Calculated properties

According to r2SCAN, BiRh2IrO6 (Cmmm, No. 65) has a G-modulus of 87.9 GPa and a Young modulus of 232 GPa.
At the r2SCAN level, SmCr2Si2 (P4/nmm, No. 129) shows a G-modulus of 46 GPa and a Young modulus of 118 GPa.
According to r2SCAN, the (010) surface plane of ScSbO4 (P2/c, No. 13) has a specific surface energy of 1.32 J/m^2.
At the r2SCAN level, Ca2Ag2SiO5 (P-1, No. 2) (spin polarization neglected) shows a formation energy of -2.35 eV per atom.